DFT results

Within r2SCAN, LiBC4N4 (P-43m) is found to have a modulus of rigidity (G) of 6 GPa and a Young's modulus E of 16 GPa.